Within HISS, the (010) surface of CdZn2Se3 (Cc) (18.4 Å film) is found to have a valence band maximum below the vacuum level of 6.5 eV. Within MACE-MPA-0 (machine-learned potential), tetragonal RhLaAsO(100) surface (P4/nmm, no. 129) (slab thickness = 6.1 Å) is found to have a surface energy per unit area of 0.9 J m⁻². Pd3Cu3Au2 (Cmmm) was studied in DFT-r2SCAN, where its volume equals 14 A^3/atom. Within DFT-r2SCAN, Mg6Si2N (Fm-3m) is found to have a lattice parameter along the a axis of 8.462 Å. Within DFT-HSE06, a neutral Ba vacancy (V_Ba) (next to 12 Ag and 6 Au) in orthorhombic Ag5Au5Ba2 (Pmmm, no. 47) (supercell of 24 atoms) is found to have a density of states within about 0.4 eV of the Fermi energy of 0.275 states/eV per atom. triclinic ordered AgInSe1.25S0.75 (P1, no. 1) was studied in DFT-HSE06, where its excess enthalpy over a mechanical mixture of Pna21 AgInS2 and Pna21 AgInSe2 equals 2.502 meV per atom. A neutral Pt vacancy (V_Pt) (next to 6 In, 4 Pd and 2 Pt) in monoclinic InPdPt (C2/m, no. 12) (supercell of 36 atoms) was studied in DFT-r2SCAN, where its mean outward NN displacement Δr around the defect equals -0.026 Å and its maximum host-atom displacement equals 0.068 Å. Within rev-vdW-DF2, Lu on the Y site (Lu_Y) in rhombohedral ZnPd4Sc2Y (R-3m, no. 166) (sublattice concentration 1/4) is found to have a density of states within about 0.4 eV of the Fermi energy of 0.624 states/eV per atom. tetragonal Zn4CuHf5(101) surface (P4/mmm, no. 123) (slab thickness = 9.5 Å) was studied in HSEsol (remark: doubtful: it includes the strain energy of another functional's geometry), where its surface energy per unit area equals 2.3 J m⁻². A neutral Al-on-Cu antisite defect (Al_Cu) (site 3 of 3) in tetragonal AlZn3Cu4Ca2 (P-4m2, no. 115) (relative to the pure elements, supercell of 30 atoms) was studied in DFT-PBEsol, where its defect formation energy equals 0.1 eV. orthorhombic ordered Sc0.5In0.5N (Pmma, no. 51) was studied in DFT-PBEsol, where its computed direct gap E_g,dir equals 0.791 eV. Cu on the Ni site (Cu_Ni) in tetragonal Ni2TiMgSb2 (I-42d, no. 122) (sublattice concentration 1/8) was studied in DFT-PBEsol (remark: doubtful: it relaxed to a cell whose proportions differ from the given one's by over 8%), where its substitution energy E_sub equals 1.3 eV. cubic Hg3BeS4 (P-43m, no. 215) was studied in DFT-PBEsol, where its average electron effective mass equals 0.08 m_0. hexagonal Sc2As (P-62m, no. 189) was studied in MS-PBEl, where its volume equals 20 A^3/atom. A neutral Sn vacancy (V_Sn) (site 1 of 2) in trigonal Sn2TiPb3O9 (P3m1, no. 156) (supercell of 30 atoms) was studied in DFT-PBEsol (remark: doubtful: the moment doesn't fit the electron count, so bands are partly filled on this k-mesh), where its cell spin magnetic moment equals 2.526 Bohr magnetons and its highest spin magnetic moment among all atomic sites equals 0.584 Bohr magnetons. Within vdW-DF, C substituting for Se in beta-GaSe (P63/mmc) (1 in 16) (remark: doubtful: it includes the strain energy of another functional's geometry) is found to have a substitution energy E_sub of 4.0 eV. Within DFT-r2SCAN, Li substituting for Zn (site 2 of 2) in MgZn2O3 (P21/m) (1 in 8) is found to have a substitution energy E_sub of 0.2 eV. Within PET-MAD-S 1.6 (machine-learned potential), a neutral Nb-on-Au antisite defect (Nb_Au) in tetragonal Au2VNb2 (I4/mmm, no. 139) (relative to the pure elements, supercell of 25 atoms) is found to have a defect formation energy of 1.0 eV. Within DFT (LDA), tetragonal Si7C (I-42m, no. 121) (remark: doubtful: it includes the strain energy of another functional's geometry) is found to have a ΔH_f of 0.1 eV per atom. Within BEEF-vdW, the (010) surface of Sc2NiAs (Amm2) (5.5 Å film) is found to have a density of states within about 0.2 eV of the Fermi energy of 1.212 states/eV per atom. Within DFT (LDA), the neutral Ni self-interstitial (Ni_i) in tetragonal Al4NiIr3Y2 (P-4m2, no. 115) (supercell of 30 atoms) is found to have a density of states within about 0.4 eV of the Fermi energy of 0.545 states/eV per atom. Within revM06, orthorhombic ordered In0.4Ga0.2Al0.4N (F222, no. 22) is found to have a computed band-gap energy of 3.9 eV. monoclinic AuBaSbSe3(010) surface (P21/m, no. 11) (slab thickness = 8.1 Å) was studied in DFT-r2SCAN, where its surface energy per unit area equals 0.1 J m⁻². Within DFT-r2SCAN, Ba on the K site (Ba_K) in monoclinic GaKH (C2/m, no. 12) (sublattice concentration 1/24) (remark: doubtful) is found to have a cell spin magnetic moment of 0.001 Bohr magnetons and a highest spin magnetic moment among all atomic sites of 0.000 Bohr magnetons.